Calculated properties

| crystal | symmetry | experiment | method | remark | result |
|---|---|---|---|---|---|
| joséite-A (Bi4TeS2) | - | - | rev-vdW-DF2 | - | ΔHf -0.21 eV/atom |
| monoclinic LuKRb2F6 | - | - | r2SCAN+rVV10 | - | theoretical band gap 6.06 eV |
| TiPdSr2O6 | P63/mmc | - | HSE06 | - | theoretical band gap 3.40 eV |
| AlI3 | P21/c | density 3.98 g/cm³ (288 to 298 K), cohesive energy 2.46 eV per atom (heats of formation) | r2SCAN+rVV10 | - | volumetric mass density 4.14 g/cm^3; formation energy with respect to competing phases -203 meV atom⁻¹; E_coh 2.76 eV/atom |
| TcRe | Pmma | - | isotropic Eliashberg theory in PBEsol | - | superconducting Tc within the isotropic approximation to Eliashberg theory 7.2 K |
| MgSb2 | P-3m1 | - | r2SCAN | - | ΔHf -0.02 eV/atom |
| TlLiCs2F6 | Fm-3m | - | PBEsol | without LO-TO splitting | ω_max(Γ) 425 1/cm |
| Pb2BO6N | P3 | - | r2SCAN+rVV10 | - | volumetric mass density 5.92 g/cm^3; E_coh 4.80 eV/atom |